Simulation summary

Q: What does r2SCAN on HSE06 geometries give for Sn on Ga's site next to interstitial F in wurtzite GaN (P63mc) (charge +1, spin 1/2, about C1 symmetry, nucleus: Ga with 4 N at 1.92 to 1.97 Å, 1.94 Å from the atom with the most spin)?
A: The ⁶⁹Ga quadrupole coupling constant is -15.9 MHz and the spin-up minus spin-down electron count in the atom's Voronoi cell is -0.008 electrons.

Q: What does DD-PBE0 on HSE06 geometries give for a calcium–chlorine defect pair (Ca_Ga–Cl_O) in monoclinic Ga2O3 (charge +1, spin 1/2, on the O site with 3 Ga at a mean 1.91 Å and the Ga site with 6 O at a mean 2.00 Å, about C1 symmetry, nucleus: Ga with 6 O at 1.92 to 2.07 Å, 2.07 Å from the atom with the most spin)?
A: The ⁶⁹Ga quadrupole coupling constant is 15.6 MHz and the spin-up minus spin-down electron count in the atom's Voronoi cell is -0.006 electrons.